Calculated properties

Calculations on the In_Y defect in h-yttrium indium oxide (on the 4b lattice site, (x, y, z) = (1/3, 2/3, 0.04)) with r²SCAN with HSE06 band edges yield a transition level above valence band (+1/0) of 0.61 eV and a transition level below conduction band (+1/0) of 2.96 eV.
Calculations on La on Sr's site in SrZnSn(PO4)2 (space group P-1) with r²SCAN with HSE06 band edges yield a unpaired electrons (charge +1) of 0.00, a unpaired electrons (charge 0) of 1 and a unpaired electrons (charge -1) of 0.00.